Crystal & Space group & Case & Functional & Remark & Result \\
\hline
Ni$_{3}$PdSi$_{4}$ & No. 6 & -2.4% uniaxial strain parallel to [010] & DFT (PBEsol) & - & longest distance from Si to its first shell of neighbours 2.737 Å; mean transverse strain 1.181 % \\
PbCaSn$_{2}$O$_{6}$ & No. 123 & - & revTPSS & doubtful: it includes the strain energy of another functional's geometry & formation energy -1.77 eV/atom \\
delta′-dititanium nitride & - & under biaxial strain of +3% in the (001) plane, other dimensions fixed & GFN1-xTB (tight binding) & - & energy relative to the unstrained cell 28.47 meV/atom; mean in-plane stress, positive in tension 11.25 GPa \\
CsSrBr3 & P1 & at 4 GPa & GW (G0W0@PBE) & - & calculated band gap 6.48 eV \\
ordered Hf$_{0.5}$Zr$_{0.25}$Ti$_{0.25}$O$_{2}$ & No. 8 & under biaxial strain of -3% in the (010) plane, other dimensions fixed & DFT (PBEsol) & - & calculated smallest direct gap 3.275 eV \\
ordered Ga$_{0.5}$Al$_{0.5}$As$_{0.5}$Sb$_{0.5}$ & No. 160 & +2% uniaxial strain parallel to [0001] & HSE06@PBE & - & calculated smallest direct gap 0.930 eV \\
Nb$_{4}$VSe$_{8}$ & No. 194 & under 2 GPa pressure & DFT (PBEsol) & - & magnetic moment 0.12 μB/atom \\
Sc2O3 & R-3c & - & MACE-MPA-0 (machine-learned potential) & - & energy relative to the Pna21 structure -38.18 meV/atom \\
quartz (silicon(IV) oxide) & No. 154 & (0001) plane strained biaxially by +2% & DFT (PBEsol) & - & lowest optical phonon at the zone centre (negative if imaginary) 107.3 cm⁻¹ \\
orthorhombic NiGe & Pnma & +2.25% shear strain between [100] and [010] & DFT (PBEsol) & - & mean distance to the nearest neighbour 2.324 Å; shortest distance from Ni to its first shell of neighbours 2.324 Å; longest distance from Ni to its first shell of neighbours 2.770 Å \\
1T-stannic selenide & No. 164 & +2% uniaxial strain parallel to [1$\bar{1}$00] & rev-vdW-DF2 & - & lowest optical phonon at the zone centre (negative if imaginary) 121.2 cm⁻¹ \\
GaAlN2 & P3m1 & +1% uniaxial strain along [1-100] & DFT (PBE) & - & lattice constant a 3.194 Å; lattice constant c 10.26 Å; density 4.600 g/cm³; mean distance to the nearest neighbour 1.927 Å; shortest distance from Al to its first shell of neighbours 1.909 Å; longest distance from Al to its first shell of neighbours 1.932 Å \\